{"formula": "cubic Ge", "sg": "Fd3̄m", "case": "He in an interstitial site at the coherent twin boundary with (111) twin plane, net charge 0, measured from its minimum-energy position in the bulk", "xc": "r2SCAN (VASP)", "remark": "not checked against measurements", "site energy (0.0 Å from the fault's middle, beside 6 Ge) [eV]": -0.284, "site energy (3.7 Å from the fault's middle, beside 4 Ge) [eV]": 0.004}
{"formula": "hexagonal SiC", "sg": "P6₃mc", "case": "one Pb atom replacing Si at a (6,2) stacking fault (double Shockley type) on the (0001) plane, 4H structure, stacking in Zhdanov notation toward the Si-polar face, net charge 0, ΔE = E(site) − E(bulk h site)", "xc": "PBEsol on rescaled r2SCAN geometries (VASP)", "remark": "not checked against measurements", "site energy (0.9 Å from the fault's middle towards the anion face, in cubic stacking) [eV]": 0.038, "site energy (1.6 Å from the fault's middle towards the cation face, in cubic stacking) [eV]": 0.037}